First-principles data

When LaNi₂Zn₅ (Immm) is calculated with r2SCAN, the mean atoms-in-molecules (AIM) basin volume for La is 22.0 Å^3, the mean atoms-in-molecules (AIM) basin volume for Ni is 15.2 Å^3 and the mean atoms-in-molecules (AIM) basin volume for Zn is 15.5 Å^3. When Pd₂PtCu₂Au₂ (C2/m) is calculated with r2SCAN, the mean atoms-in-molecules (AIM) basin volume for Pd is 14.8 Å^3, the mean atoms-in-molecules (AIM) basin volume for Pt is 17.2 Å^3, the mean atoms-in-molecules (AIM) basin volume for Cu is 11.1 Å^3 and the mean atoms-in-molecules (AIM) basin volume for Au is 17.4 Å^3. We ran r2SCAN on RuPdCuGe (F4̄3m) and found that its mean atoms-in-molecules (AIM) basin volume for Ru is 15.5 Å^3, its mean atoms-in-molecules (AIM) basin volume for Pd is 15.0 Å^3, its mean atoms-in-molecules (AIM) basin volume for Cu is 10.4 Å^3 and its mean atoms-in-molecules (AIM) basin volume for Ge is 12.5 Å^3. When Ba₃VO₅ (I4/mcm) is calculated with r²SCAN+U, the mean atoms-in-molecules (AIM) basin volume for Ba is 23.5 Å^3, the mean atoms-in-molecules (AIM) basin volume for V is 8.2 Å^3 and the mean atoms-in-molecules (AIM) basin volume for O is 15.7 Å^3.